DFT results

compound  symmetry  system  method  result
WFeP  Pnma  -  DFT (r2SCAN)  Curie–Weiss temperature 15 K
Cs6TlTe4  P63mc, #186  -  r2SCAN+rVV10  energy above the convex hull 11 meV/atom; cohesive energy Ec 2.67 eV per atom; volumetric mass density 4.68 g/cm^3; DFT+SOC formation energy -1.112 eV per atom
YGa2/AlGaAs2(001) stack  -  -  DFT (r2SCAN)  interfacial energy per unit area (γ_int) 0.29 J/m^2
AuSn2SeS3  R-3m, #166  197Au Mössbauer resonance  r2SCAN+rVV10  QS(Au) 4.48 mm/s; EFG Vzz (Au) 42.2 ×10²¹ V/m²; asymmetry parameter of the electric field gradient at Au 0.00